Simulation summary

* tetragonal InLaOY2 (P4/mmm), neutral B in an interstitial position (B_i), supercell size: 30 atoms: HSEsol density of states within about 0.4 eV of the Fermi level 0.475 states/eV per atom
* tetragonal Al8EuFe4 (I4/mmm), neutral Al-site vacancy (VAl) (10-fold site), supercell size: 26 atoms: DFT-PBEsol density of states within about 0.4 eV of the Fermi level 1.110 states/eV per atom, spin polarisation near the Fermi level 23.27 %, net spin moment of the cell 24.69 μB, largest spin moment on one atom 6.536 μB
* rhombohedral La8NP3S3 (R-3m), Se dopant on a S site (SeS), on 1 of 6 sublattice sites: DFT-PBEsol substitution energy 0.47 eV
* tetragonal Pd9Sb2Zr (P4/mmm), neutral Pd-site vacancy (VPd) (site 4 of 4), supercell size: 24 atoms: AM05 density of states within about 0.4 eV of the Fermi level 0.505 states/eV per atom
* cubic AlMnPtRh(1 1 0) slab (F-43m), 6.4 Å slab: WC (remark: doubtful: it includes the strain energy of another functional's geometry) surface energy 1.83 J/m2
* ZrS2Br2, Cl substituting for Br in a sheet, 3.57% Cl: DFT-HSE06 (remark: doubtful: the result may have an error that comes from the set-up or the analysis) ionization energy 6.83 eV
* orthorhombic sodium nickel oxide (NaNiO2) (Pmmn), (1 0 0) slab, 4.2 Å slab: DFT-r2SCAN ionization energy 4.27 eV
* hexagonal C2InNb4P (P-6m2): DFT-PBEsol lowest optical phonon at the zone centre (negative if imaginary) 76.72 cm⁻¹
* tetragonal Hf2Pd9V (P4/mmm), neutral Pd antisite on the Hf site (Pd_Hf), vs. pure elements, 24 atoms/cell: DFT-PBEsol formation energy 2.98 eV
* trigonal Ba4Bi4GaIn3 (P3m1): PET-MAD-S 1.6 (machine-learned potential) bulk modulus 33 GPa
* rhombohedral ordered Mg0.5Cd0.5S(11-20) slab (R3m), 8.1 Å slab: HISS theoretical band gap 3.76 eV
* GaIn4AsPSb3 (Pm): PET-MAD-S 1.6 (machine-learned potential) shear modulus (Hill average) 23.61 GPa, Young's modulus (Hill average) 61.11 GPa, highest zone-centre vibration of the computed cell 304.3 cm⁻¹, energy of mixing from GaIn4As2Sb3 and GaIn4P2Sb3 in the R3m structure -0.841 meV/atom, Poisson's ratio (Hill average) 0.294, Vickers hardness (empirical estimate) 3.565 GPa